Calculated properties

- GeSb2Te4 in No. 160: rev-vdW-DF2 (remark: doubtful: the gap is so narrow that the bands may be inverted) directionally averaged hole effective mass (harmonic mean) 0.096 m_e